| Crystal | Space group | System | Functional | Remark | Result |
|---|---|---|---|---|---|
| MgHg7S4Se4 | P3m1 | +2.4% biaxial strain in the (11-20) plane, other dimensions held | PET-OMat-S (machine-learned potential) | - | strain-induced change in total energy 9.827 meV per atom; mean biaxial stress (tension positive) 2.197 GPa |
| monoclinic Zr₃Ti₂VCu₂ | C2, monoclinic | - | HSE06 | - | total magnetic moment per atom 0.16 μB per atom |
| MoBr3 | Pm-3m | - | LDA | not the ground state; doubtful | density of states within about 0.2 eV of the Fermi energy 1.248 states/eV per atom; average Fermi velocity 4.046 10⁵ m/s; largest single-site spin moment (m_max) 0.000 μB |
| hexagonal La₆InGe₂ | P6̄2m, hexagonal | cell parameters taken from La₆InSn₂ | r2SCAN | - | mean nearest-neighbour (NN) spacing 3.283 Å; average distance from the Ge site to its 9 nearest neighbors 3.379 Å |
| In2B2As3Sb | Fmm2 | - | PBEsol | - | density of states within about 0.2 eV of the Fermi energy 0.098 states/eV per atom |
| monoclinic Li₂CuSbS₄ | Pc, monoclinic | (001)-plane biaxial strain: -2% | HSE06 | - | energy at which optical absorption first reaches 10 per micrometre 2.505 eV; R(589 nm) 22.33 %; refractive index n (λ = 589 nm) 2.792; extinction coefficient k at 589 nm 0.006; refractive index n (λ = 193 nm) 2.506; extinction coefficient k at 193 nm 0.767 |
| cubic CoAu₃ | Pm3̄m, cubic | - | PET-OMat-S (machine-learned potential) | not the ground state | ΔH_f 0.21 eV/atom |
| trigonal Ca₂Ni₃ | P3̄m1, trigonal | - | PBEsol | without LO-TO splitting | highest optical phonon frequency at Γ 296 cm-1 |
| Lu2Si2O7 | C2/m | at 1.5 GPa | WC | - | effective mass of electrons 0.47 m_0 |
| AuCu2Ag | P4/mmm | - | r2SCAN | - | incompressibility 143 GPa |
| tetragonal Sc₂OsPd | P4/mmm, tetragonal | - | HSEsol | - | C33 239.8 GPa; C44 64.40 GPa; ν_H 0.289; isotropic aggregate V_P 5.111 km s⁻¹; transverse sound velocity v_t of the polycrystalline aggregate 2.784 km s⁻¹; θ_D from the mean sound velocity 362.1 K |
| rhombohedral Mg₂Cd₃Se₃Te₂ | R3m, rhombohedral | - | PBEsol | - | hole effective mass (harmonic mean over directions) 0.238 m_0 |
| Sr2Pt4Ga3Al | P-4m2 | - | PBEsol | - | computed bandgap 0.00 eV |
| tetragonal AuSO₄ | I4̄, tetragonal | - | rMS-RPBEl | doubtful: it relaxed to a cell whose proportions differ from the given one's by over 8% | density of states within about 0.2 eV of the Fermi energy 0.690 states/eV per atom |
| hexagonal Ti₄AlC₂Se | P6̄m2, hexagonal | cell parameters taken from Hf₄AlC₂Se | rSCAN | - | computed bandgap 0.00 eV |
| Pb2Ta2O7 | Fd-3m | on the lattice of Ca2Ta2O7 | DD-RSH-CAM | - | computed minimum direct band gap 2.592 eV |